Calculated properties

At the r²SCAN+rVV10 level, a (010)-oriented surface of V2BC (Cmcm) shows a surface energy σ of 2.6 J/m2.
According to DFT (r2SCAN), BaAl2Se4 (Cccm) has a density ρ of 4.11 g cm⁻³, an energy relative to competing phases of -64 meV atom⁻¹ and a cohesive energy of the solid of 4.29 eV/atom. As measured, BaAl2Se4 (P4/nnc) has a density of 4.18 g/cm³ (directly measured density).
At the DFT (r2SCAN) level, the (110) surface of epsilon-FeSi (P213) shows a workfunction of 5.0 eV.
According to DFT (r2SCAN), Cs4NaGdO4 (I222) has a ΔE_f of -1.8 eV/atom.